With HSE06 on r²SCAN geometries, we obtain for the Ga vacancy at the As core of the Lomer dislocation in GaAs [F-43m, cubic] (Burgers vector 1/2⟨110⟩, line along ⟨110⟩, glide plane (001), core structure: 5/7 ring, one defect per 16.0 Å of line) (remark: the same calculation in r2SCAN missed its lab check in Si; includes the potential of a charged line, which depends on the cell; the crystal between the cell's cores is strongly sheared) a defect–dislocation binding energy (>0 attractive), Fermi level 47% up the band gap, core charge -1, bulk charge -2 of 2.00 eV, a binding energy to the dislocation in charge state -1 (positive = attractive) of 2.24 eV and a binding energy to the dislocation in charge state -3 (positive = attractive) of 2.03 eV.
Calculations on interstitial manganese atom at the Frank partial dislocation bounding an extrinsic stacking fault in Si [Fd-3m, cubic] (Burgers vector 1/3⟨111⟩, line along ⟨110⟩, fault plane (111), core structure: 5/7 ring, with every atom fourfold, one defect per 15.4 Å of line) with r2SCAN (remark: this method missed its lab check) yield a binding energy to the dislocation (positive = attractive) at a Fermi level 0.16 eV above the VBM of 0.68 eV and a binding energy to the dislocation (positive = attractive) at a Fermi level 0.42 eV above the VBM of 0.83 eV.